Simulation summary

When Ta(NtBu)(NEt2)3 adsorbed on bare InP(110) (molecular adsorption, coverage 0.51 nm⁻²) is calculated with ωB97M-V//r2SCAN+rVV10 (remark: the same calculation in r2SCAN+rVV10 missed its lab check), the binding energy to the surface (negative if bound) is -1.82 eV. We ran r2SCAN+rVV10 on dicobalt hexacarbonyl tert-butylacetylene adsorbed on α-cristobalite SiO2(101) with 2.4 OSiMe3 and 2.4 OH per nm² (molecular adsorption, coverage 0.61 nm⁻²) (remark: not checked against measurements; one of several forms of this termination) and found that its binding energy to the surface (negative if bound) is -0.67 eV. We ran optB88-vdW//rev-vdW-DF2 on HF adsorbed on Al-terminated θ-CuAl2(001) (remark: the same calculation in rev-vdW-DF2 missed its lab check; some starts fell apart, so it may be short-lived) and found that its ΔE$_{ads}$ (negative for stable adsorption) is -0.20 eV. We ran ωB97M-V//r2SCAN+rVV10 on SiMe3(OH) adsorbed on bare α-Al2O3(0001) (molecular adsorption, coverage 0.73 nm⁻²) (remark: not checked against measurements; at best metastable, as a reacted form is lower in r2SCAN+rVV10) and found that its binding energy to the surface (negative if bound) is -1.92 eV. We ran rev-vdW-DF2//r2SCAN+rVV10 on SiHMe3 adsorbed on amorphous HfO2 with 6.7 OH per nm² (molecular adsorption, coverage 0.84 nm⁻²) (remark: not checked against measurements; one small patch, and a learned potential made the glass) and found that its binding energy to the surface (negative if bound) is -0.61 eV. We ran r2SCAN+rVV10 on O2 adsorbed on Ru(0001), with a quarter layer of O in hcp hollows (2×2) (coverage 0.99 per nm², intact) (remark: not checked against measurements; at best metastable, as a reacted form is lower in r2SCAN+rVV10) and found that its binding energy to the surface (negative if bound) is -2.06 eV. When CH$_{2}$ adsorbed on Ir(111)-(2×2)-O with 0.25 ML O in fcc hollows (molecular adsorption, coverage 0.98 nm⁻²) is calculated with RPBE (remark: not checked against measurements; partly dissociated, with a bond stretched by over 18%; at best metastable, as a reacted form is lower in r2SCAN+rVV10), the binding energy to the surface (negative if bound) is -3.57 eV. We ran rev-vdW-DF2 on atomic F adsorbed on Al-terminated RuAl(100) precovered with 9.3 Al per nm² (1.07 nm² of surface per periodic cell) (remark: this method missed its lab check on clean surfaces) and found that its ΔE$_{ads}$ (negative for stable adsorption) is -5.52 eV and its E$_{ads}$ − E$_{ads}$(clean surface), positive if weaker is 0.41 eV. We ran rev-vdW-DF2 on WOI2 adsorbed on W(110) (remark: this method missed its lab check; some starts fell apart, so it may be short-lived) and found that its ΔE$_{ads}$ (negative for stable adsorption) is -6.17 eV and its formation energy ΔE$_{f}$ with respect to solid tungsten and gaseous HI, H$_{2}$O and H$_{2}$ is -4.66 eV. We ran r2SCAN+rVV10 on SiMe3(NMe2) adsorbed on bare Al(111) (coverage 0.91 per nm², intact) (remark: this method missed its lab check) and found that its binding energy to the surface (negative if bound) is -0.62 eV. We ran rev-vdW-DF2 on acetylacetone (enol) adsorbed on TiN(111), with a full layer of NH in the places of the next N (molecular adsorption, coverage 1.08 nm⁻²) (remark: not checked against measurements; an idealized termination) and found that its binding energy to the surface (negative if bound) is -0.53 eV. When adsorbed Mo(C$_{6}$H$_{6}$)$_{2}$ on Mo(110) with preadsorbed C$_{6}$H$_{6}$ at 1.1 per nm² (1.75 nm² of surface per periodic cell) is calculated with r2SCAN+rVV10//rev-vdW-DF2 (remark: the same calculation in rev-vdW-DF2 missed its lab check on clean surfaces), the ΔE$_{ads}$ (negative for stable adsorption) is -1.97 eV and the E$_{ads}$ − E$_{ads}$(clean surface), positive if weaker is 0.31 eV.